Computed values

## C7H10BrNO4S (P-1)
r²SCAN+rVV10 results
mean Bader basin volume (C): 10.4 Å³
mean Bader basin volume (H): 4.8 Å³
mean Bader basin volume (O): 16.4 Å³
mean Bader basin volume (N): 13.0 Å³
mean Bader basin volume (S): 3.5 Å³
mean Bader basin volume (Br): 36.0 Å³